First-principles data

Q: What does PBEsol on r²SCAN geometries give for molybdenum interstitial in amorphous Ni$_{60}$Nb$_{40}$ (relaxed from the largest voids, mean over sites) (remark: not checked against measurements; a learned potential made the glass; some hops end in hardly any well)?
A: The solution energy at the easiest hop's saddle against bulk Mo is 2.40 eV.

Q: What does DFT-r2SCAN give for sodium interstitial in amorphous Cu$_{50}$Ta$_{50}$ (relaxed from the largest voids, mean over sites) (remark: not checked against measurements; a learned potential made the glass; some hops end in hardly any well)?
A: The solution energy at the easiest hop's saddle against bulk Na is 3.58 eV.

Task: estimate the PBEsol on r²SCAN geometries result for molybdenum interstitial in amorphous Ru$_{70}$Ta$_{30}$ (relaxed from the largest voids, mean over sites) (remark: not checked against measurements; a learned potential made the glass; a lower path may be missing).
Answer: solution energy at the easiest hop's saddle against bulk Mo 2.23 eV

Task: estimate the DFT-r2SCAN result for ruthenium interstitial in amorphous Cu$_{50}$Ta$_{50}$ (relaxed from the largest voids, mean over sites) (remark: not checked against measurements; a learned potential made the glass; other atoms move most in some hops).
Answer: solution energy at the easiest hop's saddle against bulk Ru 1.16 eV

Q: What does PBEsol on r²SCAN geometries give for rhodium interstitial in amorphous Ni$_{50}$Ta$_{50}$ (relaxed from the largest voids, mean over sites) (remark: not checked against measurements; a learned potential made the glass; other atoms move most in some hops)?
A: The solution energy at the easiest hop's saddle against bulk Rh is 1.24 eV.

Task: estimate the DFT-r2SCAN result for titanium interstitial in amorphous Ru$_{70}$Ta$_{30}$ (relaxed from the largest voids, mean over sites) (remark: not checked against measurements; a learned potential made the glass; some hops end in hardly any well).
Answer: solution energy at the easiest hop's saddle against bulk Ti 0.81 eV

Task: estimate the PBEsol on r²SCAN geometries result for an extra W atom in amorphous Ru50Zr50 (relaxed from the largest voids, mean over sites) (remark: not checked against measurements; a learned potential made the glass; other atoms move most in some hops).
Answer: solution energy at the easiest hop's saddle against bulk W 2.31 eV

Q: What does RPBE on r²SCAN geometries give for hafnium interstitial in amorphous Ru$_{50}$Ta$_{50}$ (relaxed from the largest voids, mean over sites) (remark: not checked against measurements; a learned potential made the glass; some hops end in hardly any well)?
A: The solution energy at the easiest hop's saddle against bulk Hf is 1.87 eV.

Q: What does DFT-r2SCAN give for an extra Al atom in amorphous Ru50Ti50 (relaxed from the largest voids, mean over sites) (remark: not checked against measurements; a learned potential made the glass; other atoms move most in some hops; some hops don't start from their lowest state; the glass settled further at some sites)?
A: The solution energy at the easiest hop's saddle against bulk Al is 0.30 eV.

Q: What does PBEsol on r²SCAN geometries give for molybdenum interstitial in amorphous Ru$_{50}$Ti$_{50}$ (relaxed from the largest voids, mean over sites) (remark: not checked against measurements; a learned potential made the glass)?
A: The solution energy at the easiest hop's saddle against bulk Mo is 2.06 eV.

Q: What does PBEsol on r²SCAN geometries give for lithium interstitial in amorphous Ru$_{50}$Ta$_{50}$ (relaxed from the largest voids, mean over sites) (remark: not checked against measurements; a learned potential made the glass; some hops end in hardly any well)?
A: The solution energy at the easiest hop's saddle against bulk Li is 1.77 eV.

Q: What does PBEsol on r²SCAN geometries give for gold interstitial in amorphous Pd$_{78}$Cu$_6$Si$_{16}$ (relaxed from the largest voids, mean over sites) (remark: not checked against measurements; a learned potential made the glass; other atoms move most in some hops; some hops end in hardly any well)?
A: The solution energy at the easiest hop's saddle against bulk Au is 1.34 eV.

Q: What does PBEsol on r²SCAN geometries give for ruthenium interstitial in amorphous Ru$_{72}$B$_{28}$ (relaxed from the largest voids, mean over sites) (remark: not checked against measurements; a learned potential made the glass; other atoms move most in some hops; a lower path may be missing)?
A: The solution energy at the easiest hop's saddle against bulk Ru is 2.65 eV.